Task: estimate the PET-OMat-S (machine-learned potential) result for ZrTiN2 (space group C2).
Answer: heat of formation -1.75 eV atom⁻¹

Task: estimate the DFT-LDA result for RuCu (space group P-6m2).
Answer: heat of formation 0.35 eV atom⁻¹

Task: estimate the GGA-PBEsol result for Fe2In (space group Cmmm) (remark: not the ground state).
Answer: heat of formation 0.26 eV atom⁻¹

Task: estimate the GGA-PBEsol result for SiO2 (space group Fddd).
Answer: heat of formation -2.87 eV atom⁻¹
In experiments on SiO2 (low quartz (α-quartz), P3121), the formation enthalpy is -910.9 kJ/mol (298 K).

Q: What does GGA-PBEsol give for MgCu5S3Se3 (space group P3m1)?
A: The heat of formation is -0.33 eV atom⁻¹.

Task: estimate the DFT-LDA result for PdSiAs (space group F-43m).
Answer: heat of formation -0.18 eV atom⁻¹

Task: estimate the r2SCAN+rVV10 result for 21R-ZnS (started as R3m (form 1)) (remark: doubtful: it includes the strain energy of another functional's geometry).
Answer: heat of formation -1.01 eV atom⁻¹
Experiment gives ZnS (zincblende, F-43m) a formation enthalpy of -205 kJ/mol (298 K).

Q: What does GGA-PBEsol give for ZrSi5Ge5C (space group Cm)?
A: The heat of formation is 0.07 eV atom⁻¹.

Q: What does MACE-MPA-0 (machine-learned potential) give for Ca2HfRuO6 (space group I4/m)?
A: The heat of formation is -2.71 eV atom⁻¹.

Q: What does GGA-PBEsol give for Au9Ag2NiIn3 (space group P3m1) (remark: doubtful: it includes the strain energy of another functional's geometry)?
A: The heat of formation is 0.02 eV atom⁻¹.

Task: estimate the PET-OMat-S (machine-learned potential) result for ZrTi9Ge6 (space group Amm2).
Answer: heat of formation -0.72 eV atom⁻¹

Task: estimate the SevenNet-0 (machine-learned potential) result for Pb2ZrSnO6 (space group R3m).
Answer: heat of formation -1.96 eV atom⁻¹